Within PBE0, ferruccite (NaBF4) (Cmcm) (at 1.5 GPa) is found to have a calculated band gap E_g of 11.3 eV.
Ge4LuZr (Pm, monoclinic) was studied in PBEsol (remark: doubtful: it relaxed to a cell whose proportions differ from the given one's by over 8%), where its volume per atom equals 18 Å³ per atom.